Q: What does DFT (r2SCAN) give for Sn (space group I41/amd) (white-tin-type structure, in tension along [001], other stresses relaxed) (remark: this method missed its lab check; in r2SCAN an instability sets in before the peak)?
A: The theoretical tensile strength, taken at the first true-stress peak is 4.03 GPa and the ideal strength normalized by Young's modulus is 0.054.

Q: What does LAK on r2SCAN geometries give for an O atom (bonded to 4 In; 2.66 Å from the defect) at interstitial H (charge -1; as a hydroxyl; nearest metals In at 2.5 Å, In at 2.7 Å, In at 2.7 Å, In at 2.7 Å and In at 2.8 Å) in amorphous InGaO_x (In/Ga = 2/1) (remark: such values missed their lab check; a learned potential made the glass; metals trap two of the electrons, and in HSE06 such forms are almost never as stable as charge +1; includes a lasting rearrangement of the glass; the sign means little, as η is near 1)?
A: The C_Q (e²qQ/h) of ¹⁷O is -2.31 MHz.

Task: estimate the r2SCAN+rVV10 result for HfO2 in the non-polar Pbcn orthorhombic phase with Ca at 3.12% of the cation sites and O vacancies at 1.56% (charge-compensating) plus 3.12% (uncompensated) of the O sites (σ = 0, single SQS configuration, Hf31CaO61) (remark: not checked against measurements).
Answer: energy referenced to the polar Pca21 structure 102.6 meV per formula unit

Q: What does r2SCAN+rVV10 + transition-state theory with a kT/h prefactor give for near-interface trivalent silicon (two Si back bonds, one O back bond), HfO2 on Si(001) (0.6 Å into the Si from interface 2, the lower (001) face of Si against HfO2, total charge 0, reaction: among the atoms of Si-F + H2O, a step that breaks Si-F, Hf-O, O-Hf, Hf-O and O-H and forms Si-O, O-Hf, O-H, Hf-F and Hf-O) (remark: one path at one site in one model; a more direct path may be much lower; an end point may not be fully relaxed; not checked against measurements)?
A: The log10 k_f (k_f in s⁻¹, ZPE-corrected) at 125 °C is -9.9 and the log10 k_f (k_f in s⁻¹, ZPE-corrected) at 400 °C is -0.4.